Computed values

## rutile germania [P42/mnm], Os(Ge), charge 0, spin 1, about D2h symmetry, nucleus: Ge with 6 O at 1.88 to 1.91 Å, 3.44 Å from the atom with the most spin, mean of 4 alike
DD-PBE0 on HSE06 geometries results
e²qQ/h of ⁷³Ge: 15.5 MHz
∫(ρ↑ − ρ↓) dV over the atom's Voronoi cell: 0.000 electrons